First-principles data

GGA-PBEsol run on a single Mo adatom at a close-packed step, with Ti in every second site of its edge, of Mo(110) (remark: the same calculation in r2SCAN+rVV10 missed its lab check on metal adatoms; the added element's arrangement is assumed; one such structure, met by chance) finished: E_ads relative to the isolated atom, incorporated or surface-restructured configuration = -6.781 eV
r2SCAN+rVV10 run on single Pt adatom on uncoated InP(110) (remark: this method missed its lab check on metal adatoms; one such structure, met by chance) finished: E_ads relative to the isolated atom, incorporated or surface-restructured configuration = -5.649 eV
r2SCAN+rVV10 run on single Ru adatom on a 1-ML pseudomorphic Zn overlayer on Cu(100) (remark: this method missed its lab check on metal adatoms; probably depends on the cell's size; functionals disagree on its spin; the added element's arrangement is assumed; one such structure, met by chance) finished: E_ads relative to the isolated atom, incorporated or surface-restructured configuration = -5.908 eV
r2SCAN+rVV10 run on Ru adatom on Pt(2 ML)/Ru(0001), pseudomorphic (remark: this method missed its lab check on metal adatoms; probably depends on the cell's size; the added element's arrangement is assumed; one such structure, met by chance) finished: E_ads relative to the isolated atom, incorporated or surface-restructured configuration = -5.267 eV
GGA-PBEsol run on a single Rh adatom at an A step (with a square microfacet), with Ag in every second site of its edge, of Rh(111) (remark: the same calculation in r2SCAN+rVV10 missed its lab check on metal adatoms; the added element's arrangement is assumed; one such structure, met by chance) finished: E_ads relative to the isolated atom, incorporated or surface-restructured configuration = -6.816 eV
GGA-PBEsol run on W/Pt(111) (single adatom, B step, triangular microfacet) (remark: the same calculation in r2SCAN+rVV10 missed its lab check on metal adatoms; one such structure, met by chance) finished: E_ads relative to the isolated atom, incorporated or surface-restructured configuration = -9.299 eV
r2SCAN+rVV10 run on single Ru adatom on the W(110) surface alloy with 25 at.% Au in the outermost layer (remark: this method missed its lab check on metal adatoms; the added element's arrangement is assumed; one such structure, met by chance) finished: E_ads relative to the isolated atom, incorporated or surface-restructured configuration = -7.677 eV
r2SCAN+rVV10 run on single Ir adatom at a B-type step on Ir(111) with In in every other edge site (remark: this method missed its lab check on metal adatoms; the program warned about an electronic state; the added element's arrangement is assumed; one such structure, met by chance) finished: E_ads relative to the isolated atom, incorporated or surface-restructured configuration = -7.546 eV